DFT results

Task: estimate the r²SCAN result for the (0001) surface of UPdSb in P63/mmc (ending in half a plane of U over PdSb).
Answer: outward relaxation of surface U atoms relative to the slab center -0.48 angstrom

Q: What does HSE06 give for the vacancy–zinc complex (V_{N}–Zn_{Al}) in 2H-AlN?
A: The Eb (isolated defects minus complex) for p-type limit, EF = Ev is 1.57 eV, the Eb (isolated defects minus complex) for EF = Ev + Eg/2 is 1.50 eV, the Eb (isolated defects minus complex) for n-type limit, EF = Ec is -0.03 eV and the Eb (isolated defects minus complex) for neutral defects is 4.84 eV.

Task: estimate the r²SCAN result for Mn6N(131) in C2/m (terminated by 3 Mn, with N beneath).
Answer: E_vac − EF 4.08 eV

Q: What does HSE06 give for hafnium incorporated on the yttrium sublattice in xenotime YPO4?
A: The (+/0) defect level above the top of the valence band is 5.85 eV, the donor ionization energy (+/0) is 1.97 eV, the acceptor ionization energy (0/−) is 7.50 eV and the (0/−) defect level below the bottom of the conduction band is 0.33 eV.

Task: estimate the r2SCAN+rVV10 result for HfCu2Te3 in P21/m.
Answer: exfoliation energy 18.4 meV/Å², per-atom exfoliation energy 69 meV atom⁻¹, exfoliation energy from a more stable stacking 19.3 meV/Å² and ionization potential (IP) of the isolated layer 4.36 eV

Task: estimate the r²SCAN result for Cs-I(211) (Cs-terminated, with Cs beneath).
Answer: mean of the two principal surface stresses (tension positive) 0.0 N/m

Task: estimate the r²SCAN result for the (11-1) surface of KSi2P3 in C2/c (ending in 2 P over Si and 2 P).
Answer: mean of the two principal surface stresses (tension positive) 1.0 N/m

Task: estimate the r2SCAN with HSE06 band edges result for potassium incorporated on the barium sublattice in ScCuBaS3 in Cmcm (in the growth that favours it most).
Answer: formation energy (charge 0, Fermi level at VBM) 0.34 eV and formation energy (charge -1, Fermi level at VBM) 0.38 eV